Simulation summary

[HSE06] francium lead fluoride FrPbF₅ in Imma: theoretical minimum direct energy gap = 4.63 eV, bandgap calculated with spin–orbit coupling (SOC) = 4.34 eV, theoretical min. direct gap (incl. SOC) = 4.34 eV